Computed values

* hexagonal titanium chromium phosphide (TiCrP) [P-62m]: r2SCAN + SOC magnetic anisotropy energy density 0.12 MJ/m³, magnetocrystalline anisotropy (MCA) 0.029 meV per magnetic atom
* rhombohedral cobalt sulfide (Co3S8) [R-3]: r2SCAN + SOC magnetic anisotropy energy density 0.027 MJ/m³, magnetocrystalline anisotropy (MCA) 0.0092 meV per magnetic atom
* tetragonal intermetallic MnPd9Al2 [P4/mmm]: r2SCAN + SOC magnetic anisotropy energy density -0.030 MJ/m³, magnetocrystalline anisotropy (MCA) -0.032 meV per magnetic atom
* Sc4TiCo5 [P4/mmm]: r2SCAN + SOC magnetic anisotropy energy density -0.044 MJ/m³, magnetocrystalline anisotropy (MCA) -0.0083 meV per magnetic atom
* tetragonal intermetallic Ti2VCo [P4/mmm]: r2SCAN + SOC magnetic anisotropy energy density -0.0025 MJ/m³, magnetocrystalline anisotropy (MCA) -0.0004 meV per magnetic atom
* orthorhombic intermetallic YV2Co10 [Immm]: r2SCAN + SOC magnetic anisotropy energy density 0.90 MJ/m³, magnetocrystalline anisotropy (MCA) 0.090 meV per magnetic atom, anisotropy field 2.1 T, κ (magnetic hardness) 0.98, theoretical (BH)_max 235 kJ/m³
* rhombohedral calcium europium iodide (Ca3EuI8) [R-3m]: r2SCAN + SOC magnetic anisotropy energy density 0.052 MJ/m³, magnetocrystalline anisotropy (MCA) 0.16 meV per magnetic atom
* Fe4Ni3Si [Immm]: r2SCAN + SOC magnetic anisotropy energy density 0.41 MJ/m³, magnetocrystalline anisotropy (MCA) 0.033 meV per magnetic atom, anisotropy field 0.62 T, κ (magnetic hardness) 0.43, theoretical (BH)_max 519 kJ/m³
* tetragonal intermetallic Mn3Pd12Sn [P4/mmm]: r2SCAN + SOC magnetic anisotropy energy density -0.20 MJ/m³, magnetocrystalline anisotropy (MCA) -0.10 meV per magnetic atom
* hexagonal intermetallic Co3Ru [P-6m2]: r2SCAN + SOC magnetic anisotropy energy density 0.65 MJ/m³, magnetocrystalline anisotropy (MCA) 0.063 meV per magnetic atom
* rhombohedral intermetallic V3FeRu4 [R-3m]: r2SCAN + SOC magnetic anisotropy energy density 0.30 MJ/m³, magnetocrystalline anisotropy (MCA) 0.10 meV per magnetic atom, anisotropy field 2.4 T, κ (magnetic hardness) 1.92, theoretical (BH)_max 20 kJ/m³
* hexagonal intermetallic CaRh3Cu2 [P6/mmm]: r2SCAN + SOC magnetic anisotropy energy density -0.15 MJ/m³, magnetocrystalline anisotropy (MCA) -0.030 meV per magnetic atom
* tetragonal intermetallic Ti5Co4Au [P4/mmm]: r2SCAN + SOC magnetic anisotropy energy density 0.82 MJ/m³, magnetocrystalline anisotropy (MCA) 0.18 meV per magnetic atom, anisotropy field 5.6 T, κ (magnetic hardness) 2.74, theoretical (BH)_max 27 kJ/m³
* monoclinic barium lead iridium oxide (Ba2PbIrO6) [C2/m]: r2SCAN + SOC magnetic anisotropy energy density 2.10 MJ/m³, magnetocrystalline anisotropy (MCA) 2.1 meV per magnetic atom
* tetragonal intermetallic Ti2CoAg [P4/mmm]: r2SCAN + SOC magnetic anisotropy energy density -0.17 MJ/m³, magnetocrystalline anisotropy (MCA) -0.063 meV per magnetic atom
* triclinic calcium niobium vanadium oxide (Ca2NbVO6) [P-1]: r2SCAN + SOC magnetic anisotropy energy density 0.0003 MJ/m³, magnetocrystalline anisotropy (MCA) 0.0002 meV per magnetic atom